DFT results

Crystal	Space group	System	Method	Remark	Result
LiGeP	R3m	-	DFT-PBEsol	-	shear modulus (Hill average) 27.31 GPa; Young's modulus (Hill average) 67.83 GPa; elastic constant C11 124.9 GPa; elastic constant C12 24.39 GPa; elastic constant C13 19.98 GPa
In₄GaSb₅ (indium gallium antimonide)	Imm2	(001) in-plane biaxial strain of +2.4%	DFT-PBEsol	without LO-TO splitting	top optical phonon 194 cm-1
Cl₃H₄NSn	R3	-	MACE-MPA-0 (machine-learned potential)	without LO-TO splitting	top optical phonon 3262 cm-1
Al₆O₁₂Sr₄Te sodalite	-	-	MACE-MPA-0 (machine-learned potential)	-	energy of formation -3.11 eV/atom
NiAs-type PdTe	-	uniaxial strain ∥ [0001]: -1.5%	HISS	-	density of states within about 0.2 eV of the Fermi level 0.371 states/eV per atom; mean Fermi velocity 7.143 10⁵ m/s; energy relative to the unstrained cell 1.773 meV/atom; uniaxial stress, positive in tension -1.828 GPa
SrIrGe₂ (strontium iridium germanide)	R-3m	under biaxial strain of +2.25% in the (0001) plane, other dimensions fixed	HSE12s	-	theoretical band gap 0.00 eV
WRh intermetallic	P4/mmm	-	PET-OMat-S (machine-learned potential)	-	shear modulus (Hill average) 145.3 GPa; Young's modulus (Hill average) 372.8 GPa; elastic constant C11 575.2 GPa; elastic constant C12 98.98 GPa; elastic constant C13 191.2 GPa; elastic constant C33 465.6 GPa
TiNiCuAl intermetallic	F-43m	at 8 GPa	optB88-vdW	-	volume 12.5 Å³/atom